First-principles data

optB88-vdW//rev-vdW-DF2 predicts that the reaction SiH3CH3* → SiH2CH3* + H* on Si-terminated tetragonal WSi2(112) precovered with 8.0 Cl per nm² (1.24 nm² cell) (remark: the same calculation in rev-vdW-DF2 missed its lab check on clean surfaces' barriers; the layer has a lower arrangement that the search missed; the surface itself rearranges; counts from the reactant's rearranged layer; the top may be too high, as its layer is in a higher form than the reactant's; may include a further rebuilding of the surface) has an apparent activation energy relative to the gas-phase reactant of 1.53 eV.

optB88-vdW//rev-vdW-DF2 gives the loss of one H atom from adsorbed Rh(CH2CHCH2)(CO)2 to the Rh(211) surface, leaving Rh(CH2CHCH)(CO)2* and H*, at a CO precoverage of 7.5 per nm² (surface cell area 1.07 nm²) (remark: the same calculation in rev-vdW-DF2 missed its lab check on clean surfaces' barriers; the barrier may be too high, as the path starts above the reactants' lowest state; the layer rearranges into a higher form than its reference, and a lower one may exist) an apparent activation energy relative to the gas-phase reactant of -1.43 eV.